Calculated properties

* V₂AgO₆ (P1̄, #2): PBEsol absorption edge at α = 10 μm⁻¹ 1.635 eV, power reflection coefficient at 589 nm 23.64 %, n(589 nm) 2.666, extinction coefficient κ (λ = 589 nm) 0.724, n(193 nm) 1.466, extinction coefficient κ (λ = 193 nm) 1.492
* pyrochlore Lu₂Pt₂O₇, -3.6% biaxial strain in the (111) plane: revPBE0 absorption edge at α = 10 μm⁻¹ 5.177 eV, power reflection coefficient at 589 nm 16.25 %, n(589 nm) 2.351, extinction coefficient κ (λ = 589 nm) 0.000, n(193 nm) 2.797, extinction coefficient κ (λ = 193 nm) 1.536